DFT results

crystal  system  theory  remark  result
the aqueous cleavage of the Si-O bond of SiF3-OSiH3 (a cluster model of SiO2) by OH⁻  1 further explicit water, etchant at 1 mol/L, associative path  ωB97M-V/C-PCM//B3LYP-D4  this method missed its lab check; no saddle was found, so a constrained structure stands in for it; with so few waters the separated reactants lie too high, so the etchant seems too reactive  G_rel of the Si–O bond-forming, H-transfer transition state TS1 (25 °C, zero at separated reactants) 31.7 kJ mol⁻¹
wet-etch step in which aqueous HF2⁻ breaks the Si-Ge bond of the SiGe cluster model Si(OH)F2-GeH3  3 further explicit waters, etchant at 1 mol/L, associative path  ωB97M-V/SMD//B3LYP-D4  this method missed its lab check  ΔG_TS1 relative to the sum of the isolated reactants (Si–F bond making, T = 25 °C) 15.5 kJ mol⁻¹; Gibbs free energy at 25 °C of adduct intermediate Int1 referenced to the infinitely separated reactants -2.8 kJ mol⁻¹; ΔG(TS2) vs. separated reactants (Si–F formation, 4 H transfers, 25 °C) 32.8 kJ mol⁻¹; relative Gibbs energy of the adduct INT2 (25 °C, separated reactants as zero) -18.5 kJ mol⁻¹; ΔG(separated reactants → Si-Ge cleavage TS3) at 25 °C 24.4 kJ mol⁻¹; free energy of the third intermediate, with the bond cleaved and a new group attached to the centre, with respect to the isolated reactants at 25 °C 8.6 kJ mol⁻¹
H3PO4-assisted hydrolysis of the Si-O bond of Si(CH2SiH3)(OH)2-OSiH3 in water (cluster model of a low-k film or silane monolayer)  3 further explicit waters, etchant at 1 mol/L, associative path  LC-ωPBE-D3(BJ)/SMD//B3LYP-D4  this method missed its lab check; in ωB97M-V/SMD it lies below a neighboring minimum, so is no barrier from that side  ΔG(separated reactants → TS1) for Si-O formation with 3 H transfers at 25 °C 92.8 kJ mol⁻¹; relative Gibbs energy of TS2 (Si-O cleavage and H transfer, 25 °C, separated reactants = 0) 83.7 kJ mol⁻¹
hydrolytic cleavage of the germanium–silicon bond of the SiGe model compound GeH2(SiH3)-SiH3 by H2O in an aqueous medium  4 further explicit waters, in pure water, direct path with no adduct  ωB97M-V/SMD//B3LYP-D4  this method missed its lab check; a structure keeps a stray imaginary mode  Gibbs energy of the first transition state relative to the separated reactants (2 Ge-O bonds form and Ge-Si breaks, 25 °C) 196.8 kJ/mol
reaction in which ClO⁻ in water oxidizes the silicon–silicon bond of the Si model cluster SiH2F-SiH3  3 further explicit waters, etchant at 1 mol/L, multistep oxidation  r2SCAN-D4/SMD//B3LYP-D4  this method missed its lab check; no saddle was found, so a constrained structure stands in for it  ΔG_TS1 relative to the sum of the isolated reactants (Si–O bond making, T = 25 °C) 38.3 kJ mol⁻¹